an unsupported 12-cation-layer ZrO2 (011) slab cleaved from the centrosymmetric orthorhombic Pbcn phase (hkl relative to a 5.0 Å × 5.6 Å × 5.2 Å cell, unpassivated) was studied in one-shot HSE06 on r²SCAN+rVV10 orbitals and geometries (remark: not checked against measurements; the Pbcn crystal isn't quite a minimum; it may have no barrier to the lower form; only metastable), where its surface energy (mean of both faces) equals 1.6 J m-2.
an antipolar o-HfO2 (011) film (Pbca, freestanding, 8 cation layers thick) (indexed with a = 10.0 Å, b = 5.2 Å, c = 5.0 Å, coverage of 6 H2O per 72 Å² on each surface) was studied in r²SCAN on r²SCAN+rVV10 geometries (remark: the same calculation in r2SCAN+rVV10 missed its lab check), where its surface energy (mean of both faces, relative to the crystal and free H2O at 0 K) equals -0.2 J m-2 and its E_ads per H2O on the clean slab (negative if exothermic) equals -1.568 eV.
the hexagonal Co(6-1-50) surface (P6_3/mmc) (vicinal, unreconstructed, terrace plane: (10-10), terrace termination: short d_12, edge termination: lowest PBEsol energy, min. CN: 7 (Co)) was studied in r²SCAN+rVV10 on rescaled PBEsol geometries (remark: not checked against measurements), where its surface energy equals 2.8 J m-2. When Co (phase not stated) is measured, the mean surface energy is 2.282 J/m² (high temperature, printed temperature unit doubtful).
Within one-shot HSE06 on r²SCAN+rVV10 orbitals and geometries, a free-standing (100) film of 6 cation layers cut from cubic (fluorite, Fm-3m) CeO2 (with 3 HF taken up on each face per 29 Å² cell) (remark: not checked against measurements) is found to have a surface energy (mean of both faces, relative to the crystal and free HF at 0 K) of -1.1 J m-2, an energy with respect to fluorite-type bulk (Fm-3m) and isolated HF molecules at 0 K of -336.0 meV per cation and an E_ads per HF on the clean slab (negative if exothermic) of -1.597 eV.
Within r²SCAN+rVV10, a freestanding (011)-oriented monoclinic Hf0.5Zr0.5O2 (P21/c) thin film with a thickness of 8 cation layers (alternating Hf/Zr layers, coverage of 1 HF per 38 Å² surface cell on each side) (remark: not checked against measurements) is found to have a surface energy (mean of both faces, relative to the crystal and free HF at 0 K) of 0.6 J m-2, a relative energy ΔE taking the bulk m-phase (P21/c) and isolated HF at 0 K as zero of 184.9 meV per cation and an E_ads per HF on the clean slab (negative if exothermic) of -2.951 eV.
a free-standing (010) film of 6 cation layers cut from brookite (Pbca) TiO2 (indexed on a 9.2 × 5.4 × 5.1 Å cell, with 2 HF taken up on each face per 47 Å² cell) was studied in LDA on r²SCAN+rVV10 geometries (remark: not checked against measurements), where its surface energy (mean of both faces, relative to the crystal and free HF at 0 K) equals 0.0 J m-2 and its E_ads per HF on the clean slab (negative if exothermic) equals -1.708 eV.